formula	system	method	remark	result
Cl on O's site in amorphous In-Ga-Zn oxide (In:Ga:Zn = 1:3:6)	charge -1, as a chloride ion, with two electrons trapped near it, with Cl bonded to Ga at 2.25 Å, Zn at 2.46 Å	r2SCAN	a learned potential made the glass; in a larger cell the conduction band may take its electrons	highest harmonic LVM wavenumber of the defect in a rigid host 274 cm⁻¹; QTAIM charge of that Cl atom -0.64 e
substitutional Cl at the O site in low-density amorphous InGaZnO₄ (ρ = 5.53 g/cm³)	charge -1, as a chloride ion, with two electrons trapped near it, with Cl bonded to Zn at 2.28 Å, In at 2.53 Å, Zn at 2.65 Å, In at 2.86 Å	r2SCAN	a learned potential made the glass; the ion has left its site, so it's more like an interstitial near a neutral vacancy	highest harmonic LVM wavenumber of the defect in a rigid host 334 cm⁻¹; QTAIM charge of that Cl atom -0.67 e
oxygen interstitial (O_i) in amorphous Ga-Zn oxide with Ga:Zn = 1:2	charge -2, as an oxide ion, with O bonded to Zn at 1.82 Å, Zn at 1.93 Å, Zn at 1.95 Å	r2SCAN	a learned potential made the glass	highest harmonic LVM wavenumber of the defect in a rigid host 623 cm⁻¹; QTAIM charge of that O atom -1.24 e
fluorine interstitial defect in amorphous In-Ga-Zn oxide of metal composition In:Ga:Zn = 1:1:2	charge state -1, F⁻ ion bound to one Zn at 2.01 Å and one In at 2.16 Å	r2SCAN	a learned potential made the glass	highest harmonic LVM wavenumber of the defect in a rigid host 383 cm⁻¹; QTAIM charge of that F atom -0.80 e
N on O's site in amorphous In-Ga oxide (In:Ga = 1:1)	charge -1, as a nitride ion, with N bonded to Ga at 1.84 Å, In at 2.06 Å, In at 2.06 Å	r2SCAN	a learned potential made the glass	highest harmonic LVM wavenumber of the defect in a rigid host 742 cm⁻¹; QTAIM charge of that N atom -1.51 e
interstitial F in amorphous In-Ga-Zn oxide (In:Ga:Zn = 2:1:3)	charge -1, as a fluoride ion, with F bonded to In at 2.15 Å, In at 2.17 Å, In at 2.62 Å	r2SCAN	a learned potential made the glass	highest harmonic LVM wavenumber of the defect in a rigid host 423 cm⁻¹; QTAIM charge of that F atom -0.80 e
fluorine interstitial (F_i) in amorphous In-Zn oxide with In:Zn = 1:2	defect charge -1, fluoride anion with In–F bonds of 2.19 Å and 2.34 Å	r2SCAN	a learned potential made the glass	highest harmonic LVM wavenumber of the defect in a rigid host 308 cm⁻¹; QTAIM charge of that F atom -0.81 e
fluorine interstitial (F_i) in amorphous In-Ga oxide with In:Ga = 3:1	charge -1, as a fluoride ion, with F bonded to Ga at 2.02 Å, In at 2.22 Å, Ga at 2.33 Å	r2SCAN	a learned potential made the glass	highest harmonic LVM wavenumber of the defect in a rigid host 383 cm⁻¹; QTAIM charge of that F atom -0.82 e
Cl_O defect in a-In-Ga-Zn-O with a cation ratio of In:Ga:Zn = 4:2:3	charge +1, as a chloride ion, with Cl bonded to In at 2.54 Å, In at 2.56 Å, In at 2.57 Å	r2SCAN	a learned potential made the glass	highest harmonic LVM wavenumber of the defect in a rigid host 280 cm⁻¹; QTAIM charge of that Cl atom -0.64 e
N_O defect in a-In-Ga-Zn-O with a cation ratio of In:Ga:Zn = 1:1:4	charge -1, as a nitride ion, with N bonded to Zn at 1.83 Å, Zn at 1.91 Å, Zn at 1.92 Å, In at 2.11 Å	r2SCAN	a learned potential made the glass; in a larger cell the conduction band may take its electrons	highest harmonic LVM wavenumber of the defect in a rigid host 690 cm⁻¹; QTAIM charge of that N atom -1.50 e
amorphous indium zinc oxide (1:3 In:Zn) with one O replaced by F	charge -1, as a fluoride ion, with two electrons trapped near it, with F bonded to Zn at 2.06 Å, Zn at 2.09 Å, Zn at 2.18 Å	r2SCAN	a learned potential made the glass; the ion has left its site, so it's more like an interstitial near a neutral vacancy; in a larger cell the conduction band may take its electrons	highest harmonic LVM wavenumber of the defect in a rigid host 337 cm⁻¹; QTAIM charge of that F atom -0.81 e
fluorine interstitial (F_i) in amorphous Ga-Zn oxide with Ga:Zn = 1:5	defect charge -1, fluoride anion with Zn–F bonds of 1.98 Å and 2.08 Å	r2SCAN	a learned potential made the glass	highest harmonic LVM wavenumber of the defect in a rigid host 378 cm⁻¹; QTAIM charge of that F atom -0.80 e
N_O defect in a-In-Ga-Zn-O with a cation ratio of In:Ga:Zn = 4:1:1	charge -1, as a nitride ion, with N bonded to In at 2.05 Å, In at 2.15 Å, In at 2.21 Å, In at 2.26 Å	r2SCAN	a learned potential made the glass	highest harmonic LVM wavenumber of the defect in a rigid host 711 cm⁻¹; QTAIM charge of that N atom -1.49 e
Cl_O defect in a-In-Ga-Zn-O with a cation ratio of In:Ga:Zn = 3:1:1	charge -1, as a chloride ion, with two electrons trapped near it, with Cl bonded to In at 2.44 Å, In at 2.63 Å	r2SCAN	a learned potential made the glass	highest harmonic LVM wavenumber of the defect in a rigid host 284 cm⁻¹; QTAIM charge of that Cl atom -0.64 e
fluorine interstitial (F_i) in amorphous In-Zn oxide with In:Zn = 1:1	charge -1, as a fluoride ion, with F bonded to Zn at 2.18 Å, In at 2.22 Å, In at 2.36 Å, In at 2.46 Å	r2SCAN	a learned potential made the glass	highest harmonic LVM wavenumber of the defect in a rigid host 366 cm⁻¹; QTAIM charge of that F atom -0.82 e
Cl_O defect in a-In-Ga-Zn-O with a cation ratio of In:Ga:Zn = 1:4:1	charge -1, as a chloride ion, with two electrons trapped near it, with Cl bonded to Ga at 2.24 Å, Zn at 2.82 Å	r2SCAN	a learned potential made the glass	highest harmonic LVM wavenumber of the defect in a rigid host 296 cm⁻¹; QTAIM charge of that Cl atom -0.67 e
amorphous gallium zinc oxide (2:1 Ga:Zn) with one O replaced by F	charge state +1, F⁻ ion bound to one Ga at 1.86 Å and one Zn at 2.16 Å	r2SCAN	a learned potential made the glass	highest harmonic LVM wavenumber of the defect in a rigid host 452 cm⁻¹; QTAIM charge of that F atom -0.79 e
oxygen interstitial defect in amorphous In-Ga-Zn oxide of metal composition In:Ga:Zn = 2:1:2	charge -2, as an oxide ion, with O bonded to Zn at 1.89 Å, Ga at 1.94 Å, In at 2.15 Å, Ga at 2.35 Å	r2SCAN	a learned potential made the glass	highest harmonic LVM wavenumber of the defect in a rigid host 583 cm⁻¹; QTAIM charge of that O atom -1.31 e
oxygen interstitial defect in amorphous In-Ga-Zn oxide of metal composition In:Ga:Zn = 3:2:1	charge -2, as an oxide ion, with O bonded to Ga at 1.84 Å, Zn at 1.90 Å, In at 2.04 Å	r2SCAN	a learned potential made the glass	highest harmonic LVM wavenumber of the defect in a rigid host 667 cm⁻¹; QTAIM charge of that O atom -1.28 e
fluorine interstitial (F_i) in amorphous In-Ga oxide with In:Ga = 2:1	-1 charge state, F as fluoride coordinated to one Ga (2.05 Å) and two In (2.17, 2.59 Å)	r2SCAN	a learned potential made the glass	highest harmonic LVM wavenumber of the defect in a rigid host 404 cm⁻¹; QTAIM charge of that F atom -0.81 e
fluorine interstitial (F_i) in amorphous In-Zn oxide with In:Zn = 5:1	charge -1, as a fluoride ion, with F bonded to In at 2.16 Å, In at 2.40 Å, In at 2.47 Å, In at 2.50 Å	r2SCAN	a learned potential made the glass	highest harmonic LVM wavenumber of the defect in a rigid host 381 cm⁻¹; QTAIM charge of that F atom -0.81 e
chlorine interstitial (Cl_i) in amorphous In-Ga oxide with In:Ga = 1:5	charge -1, as a chloride ion, with Cl bonded to In at 2.54 Å, Ga at 2.66 Å	r2SCAN	a learned potential made the glass	highest harmonic LVM wavenumber of the defect in a rigid host 267 cm⁻¹; QTAIM charge of that Cl atom -0.69 e
chlorine interstitial (Cl_i) in amorphous In-Ga oxide with In:Ga = 1:2	charge -1, as a chloride ion, with Cl bonded to Ga at 2.47 Å, In at 2.50 Å	r2SCAN	a learned potential made the glass	highest harmonic LVM wavenumber of the defect in a rigid host 314 cm⁻¹; QTAIM charge of that Cl atom -0.65 e
Cl on O's site in amorphous In-Ga-Zn oxide (In:Ga:Zn = 2:3:1)	charge +1, as a chloride ion, with Cl bonded to Ga at 2.31 Å, Ga at 2.46 Å, In at 2.53 Å	r2SCAN	a learned potential made the glass	highest harmonic LVM wavenumber of the defect in a rigid host 320 cm⁻¹; QTAIM charge of that Cl atom -0.63 e